Relaxed structures from a DFT study of the aqueous oxidation of the Si-H bond of Si(SiH3)3-H (a cluster model of silicon) by HO2⁻; 4 further explicit waters

They can include metastable forms and fragments. Learned potentials proposed many of the starting structures.

The reactants' complex (19 H, 6 O and 4 Si atoms, charge -1, singlet), relaxed in B3LYP-D4 in a continuum of water:
29
pbc="F F F"
Si 1.665 2.518 -0.457
Si 1.058 1.71 1.653
Si -1.27 1.645 1.905
Si 2.012 -0.377 2.103
H 1.532 2.681 2.691
O 1.263 -0.981 -1.347
O 0.361 -0.301 -0.42
O -1.106 -2.228 0.527
O -0.205 -2.864 -2.802
O -2.692 -1.914 -1.715
O -1.457 0.544 -2.09
H 0.487 2.699 -1.342
H 2.648 1.631 -1.129
H 2.311 3.858 -0.328
H -1.628 1.18 3.274
H -1.845 3.008 1.73
H -1.926 0.743 0.929
H 2.819 -0.891 0.963
H 0.991 -1.392 2.465
H 2.951 -0.285 3.26
H -0.509 -1.468 0.2
H -1.44 -1.935 1.386
H 2.019 -1.217 -0.782
H 0.362 -2.255 -2.279
H -1.114 -2.622 -2.525
H -2.4 -0.992 -1.906
H -2.272 -2.093 -0.841
H -1.879 1.323 -1.698
H -0.735 0.273 -1.427

The products' complex (19 H, 6 O and 4 Si atoms, charge -1, singlet), relaxed in B3LYP-D4 in a continuum of water:
29
pbc="F F F"
Si -2.204 -0.046 2.351
Si -0.05 -0.354 1.435
Si 0.51 -2.617 1.806
Si 1.421 0.914 2.777
H 0.527 -1.044 -1.221
O -0.72 -0.158 -3.731
O 0.023 0.057 -0.133
O 1.566 2.046 -0.885
O -2.107 0.788 -1.496
O 1.147 1.96 -3.655
O 0.768 -1.704 -1.942
H -2.242 -0.466 3.781
H -3.232 -0.844 1.623
H -2.634 1.38 2.292
H 0.433 -2.949 3.258
H 1.894 -2.929 1.35
H -0.41 -3.544 1.088
H 2.845 0.724 2.379
H 1.302 0.518 4.21
H 1.131 2.374 2.693
H -1.326 0.193 -3.037
H 1.184 2.85 -0.504
H 0.967 1.3 -0.572
H -2.834 0.202 -1.24
H -1.327 0.501 -0.929
H 0.488 1.235 -3.741
H 1.306 2.024 -2.685
H -0.156 -0.787 -3.225
H 1.728 -1.624 -2.045

An intermediate (19 H, 6 O and 4 Si atoms, charge -1, singlet), relaxed in B3LYP-D4 in a continuum of water:
29
pbc="F F F"
Si -1.506 -2.777 -0.3
Si -1.702 -0.47 -0.665
Si -2.461 0.94 1.055
Si -1.332 0.439 -2.792
H -3.218 -0.694 -1.073
O 0.114 -0.104 -0.047
O 1.099 -0.801 -0.871
O 0.653 -0.926 2.487
O 3.57 1.77 0.857
O 1.08 2.375 -0.101
O 3.069 -0.952 1.046
H -0.248 -3.272 0.329
H -1.668 -3.53 -1.58
H -2.624 -3.234 0.578
H -3.248 2.06 0.459
H -1.452 1.563 1.96
H -3.406 0.184 1.928
H -1.533 -0.594 -3.852
H -0.001 1.062 -3.052
H -2.351 1.499 -3.061
H 1.844 -0.925 -0.226
H 0.553 -0.157 3.068
H 0.38 -0.604 1.589
H 2.703 2.048 0.465
H 4.232 1.979 0.18
H 0.67 1.462 -0.101
H 1.081 2.647 -1.031
H 2.378 -0.99 1.742
H 3.323 0.002 1.008
